Computed values

Q: What does HSE06 give for CdB₂GeO₆ (space group R-3)?
A: The mean atomic volume is 9.7 Å³/atom.

Task: estimate the PBEsol result for CdZn2HgSeTe3 (space group Cm).
Answer: mean atomic volume 29.5 Å³/atom

Q: What does r2SCAN+D3(BJ) give for As₂SSe₂ (space group R-3m)?
A: The mean atomic volume is 22.0 Å³/atom.

Q: What does MACE-MPA-0 (machine-learned potential) give for LaHf2Cu3In6 (space group C2/m)?
A: The min. optical phonon freq. at Γ (imag. as negative) is -34.13 cm⁻¹.

Task: estimate the r2SCAN result for AlB3P4 (space group Cm) (+1.6% biaxial strain in the (010) plane).
Answer: calculated minimum vertical band gap 0.967 eV

Task: estimate the SevenNet-l3i5 (machine-learned potential) result for Al₄ScSb₅ (space group I-4).
Answer: elastic tensor component C44 12.51 GPa, ν_VRH 0.395, isotropic aggregate V_P 3.724 km/s, isotropic aggregate V_S 1.551 km/s and elastic Debye temperature θ_D 165.6 K

Q: What does r2SCAN give for MnIr2 (space group Cmmm) (+2.4% uniaxial strain along [010])?
A: The DOS within ~0.2 eV of E_F is 0.937 states/eV per atom, the degree of spin polarisation around E_F is 54.23 %, the largest atomic spin magnetic moment is 3.504 Bohr magnetons and the energy difference ΔE with respect to the unstrained lattice is 7.321 meV/atom.

Q: What does PBEsol+D3(BJ) give for Au2GaBS4 (space group I-4)?
A: The mean atomic volume is 17.6 Å³/atom.

Task: estimate the r2SCAN result for Ag₂LaGeSi (space group I4mm) ((001) biaxial strain, ε = +1.2%).
Answer: calculated band gap 0.00 eV

Q: What does HSE06 give for BaC2 (space group C2/m)?
A: The mean atomic volume is 23.3 Å³/atom.

Q: What does HSE06 give for RuNi₂Mo (space group P4/mmm) (remark: without LO-TO splitting)?
A: The ω_max(Γ) is 229 cm⁻¹.

Task: estimate the PBEsol result for MgBaPH (space group P6₃mc) ((0001) biaxial strain, ε = -2%).
Answer: total (electronic + ionic) dielectric constant 12.9

Q: What does PBEsol give for W₂V₅Zr (space group I4/mmm)?
A: The min. optical phonon freq. at Γ (imag. as negative) is 131.7 cm⁻¹, the phonon-induced electrical resistivity parallel to the basal plane at 300 K is 25.20 μΩ·cm, the phonon contribution to the c-axis resistivity at 300 K is 25.18 μΩ·cm, the EPC constant λ is 1.145 and the electron mean free path at 300 K is 2.119 nm.

Task: estimate the PBEsol result for GaIn₃N₂As₂ (space group Cm) ((010) biaxial strain, ε = +1%) (remark: without LO-TO splitting).
Answer: ω_max(Γ) 515 cm⁻¹

Q: What does PBEsol give for hexagonal GaInO₃ (shear strain of +2.25% between the [0001] and [11-20] directions)?
A: The min. optical phonon freq. at Γ (imag. as negative) is 82.53 cm⁻¹, the one-third of the trace of the high-frequency dielectric tensor is 4.609 and the static refractive index n(0) averaged over directions is 2.147.

Task: estimate the r2SCAN result for In2Ti2O7 (space group C2/m).
Answer: total (electronic + ionic) dielectric constant 13.2

Task: estimate the r2SCAN result for SnPb₃SeTe₃ (space group P4/mmm) (remark: without LO-TO splitting).
Answer: ω_max(Γ) 118 cm⁻¹

Task: estimate the HSE06 result for ZnCu₂SiS₂Te₂ (space group C2) ((001) biaxial strain, ε = -0.75%).
Answer: min. optical phonon freq. at Γ (imag. as negative) 66.01 cm⁻¹

Task: estimate the TPSSh result for cobalt metaphosphate (space group P-31m) (remark: not the ground state).
Answer: calculated band gap 3.22 eV

Task: estimate the OFR2 result for Sr2Cu2ZnO2S2 (space group I4/mmm).
Answer: mean atomic volume 15.5 Å³/atom

Q: What does r2SCAN give for HgGa4As4S (space group R3m)?
A: The lattice parameter a is 4.024 Å, the lattice parameter c is 49.82 Å, the volumetric mass density is 5.784 g cm⁻³ and the average nearest-neighbour interatomic distance is 2.431 Å.

Task: estimate the PBEsol result for Ru2IrSi3 (space group P4/mmm).
Answer: DOS within ~0.2 eV of E_F 0.530 states/eV per atom, G_H 63.26 GPa, VRH-averaged elastic modulus E 176.2 GPa, elastic tensor component C11 317.8 GPa, elastic tensor component C12 295.9 GPa and elastic tensor component C13 207.9 GPa

Task: estimate the HISS result for PdKCsI₂Cl₂ (space group P2/m).
Answer: mean atomic volume 38.3 Å³/atom

Q: What does r2SCAN+D3(BJ) give for Pt₂S₃Te (space group P3m1) (+3% (0001) biaxial strain, out-of-plane dimension fixed)?
A: The average nearest-neighbour interatomic distance is 2.489 Å, the distance from tellurium to the closest atom in its first coordination shell is 2.613 Å and the first-shell Te bond distance (max.) is 2.613 Å.